With GGA-PBEsol, we obtain for GaInN2 in P3m1 (-3% biaxial strain in the (0001) plane) an a-axis lattice constant of 3.250 Å, a c-axis lattice parameter of 5.592 Å, a crystal density of 6.899 g/cm3, a mean nearest-neighbor separation of 1.971 Å, a shortest In–X distance (X in the first shell) of 2.079 Å and a longest In bond length in the first coordination shell of 2.151 Å.

Calculations on As2BGa in P-4m2 (-1.2% biaxial strain in the (001) plane) with r²SCAN yield an a-axis lattice constant of 3.617 Å, a c-axis lattice parameter of 5.402 Å, a crystal density of 5.412 g/cm3, a mean nearest-neighbor separation of 2.204 Å, a shortest Ga–X distance (X in the first shell) of 2.381 Å and a longest Ga bond length in the first coordination shell of 2.381 Å.